Calculated properties

Q: What does r2SCAN give for W impurity at the Σ5 (310)[001] symmetric tilt grain boundary in face-centered cubic Cu (Cu-site substitution at the loosest site, GB area per solute 0.81 nm²) (remark: this method missed its lab check)?
A: The impurity segregation energy with respect to the substitutional position in bulk Cu (negative = attractive) is -0.72 eV.